Calculated properties

gaseous HfCl3(hmds), name: (bis(trimethylsilyl)amido)trichlorohafnium | ωB97X-D3(BJ) | shortest Hf-Cl distance (center to ligand): 2.333 Å | longest Hf-Cl distance (center to ligand): 2.355 Å | Hf-N distance: 1.991 Å | smallest Cl-Hf-Cl angle: 103 degrees | largest Cl-Hf-Cl angle: 118 degrees | smallest Cl-Hf-N angle: 106 degrees